DFT results

With rev-vdW-DF2, we obtain for CCHCHCHC(C)CC adsorbed on the Mo(321) surface a net Bader charge on the adsorbate of -3.48 e, a work function change on adsorption (one adsorbate per 1.11 nm²) of -0.15 eV and a highest harmonic wavenumber of the adsorbate of 3034 cm-1.